Computed values

r2SCAN+rVV10 run on PtNi2 (space group C2/m), (100) surface, 15.4 Å film finished: net magnetic moment μ = 0.73 Bohr magnetons per atom
AM05 run on AgMn₂AsTe₄ (space group I4̄2m) (remark: not the ground state) finished: net magnetic moment μ = 1.22 Bohr magnetons per atom